Task: estimate the BEEF-vdW on rescaled rev-vdW-DF2 geometries result for atomic oxygen occupying a subsurface interstice of the stepped Rh(211) facet (the most weakly bound atom of an adsorbed layer of 9.9 O atoms/nm² (7 per cell), with the others left on the surface, most stable site 2.15 to 4.3 Å deep) (remark: the same calculation in rev-vdW-DF2 missed its lab check on pure metals).
Answer: energy difference ΔE with respect to O at the surface adsorption site 1.83 eV

Task: estimate the r2SCAN+rVV10 on rescaled rev-vdW-DF2 geometries result for subsurface interstitial O under the Ni-terminated δ-Ni2Si(100) surface (axes b < a < c, 1.9 O atoms/nm², most stable site up to 2.15 Å deep) (remark: the same calculation in rev-vdW-DF2 missed its lab check on pure metals; a whole plane shifted sideways, so it may depend on the slab's size).
Answer: energy difference ΔE with respect to O at the surface adsorption site 2.47 eV